{"compound": "Rb2CdZn2O4", "space_group": "C2/m", "method": "r2SCAN+D4", "mean electron effective mass [m_e]": 0.34}
{"compound": "ZnCdSe4", "space_group": "P2_1/c, no. 14", "method": "DFT (PBEsol)", "mean electron effective mass [m_e]": 0.27}
{"compound": "Sn2O3 (tin sesquioxide)", "space_group": "R-3, no. 148", "system": "2D sheet, 1 ML", "method": "r2SCAN meta-GGA", "mean electron effective mass [m_e]": 0.72}
{"compound": "NaFeO6I", "space_group": "P312, no. 149", "method": "HISS", "mean electron effective mass [m_e]": 1.84}
{"compound": "GaSiO3", "space_group": "P-31m", "method": "r2SCAN meta-GGA", "mean electron effective mass [m_e]": 0.40}
{"compound": "Cd4MnS4Se", "space_group": "I-4, no. 82", "method": "DFT (PBEsol)", "mean electron effective mass [m_e]": 0.07}
{"compound": "MoTe2 (molybdenum ditelluride)", "space_group": "P-6m2, no. 187", "system": "2D sheet, 2L", "method": "revTPSS", "mean electron effective mass [m_e]": 0.52}
{"compound": "Zr2FePtAs2", "space_group": "I-42d, no. 122", "method": "DFT (PBEsol)", "mean electron effective mass [m_e]": 0.37}
{"compound": "Zr4S7Se", "space_group": "Cm, no. 8", "system": "2D sheet, 2L", "method": "DFT-LDA", "mean electron effective mass [m_e]": 0.43}
{"compound": "MgZn2Cd2HgTe6", "space_group": "Cm", "method": "DFT (PBEsol)", "mean electron effective mass [m_e]": 0.07}
{"compound": "Sr2Sc2Ag2Te3Se3", "space_group": "Amm2, no. 38", "method": "DFT (PBEsol)", "mean electron effective mass [m_e]": 0.66}
{"compound": "NaLi2LaP2", "space_group": "P-3m1, no. 164", "method": "r2SCAN meta-GGA", "mean electron effective mass [m_e]": 0.49}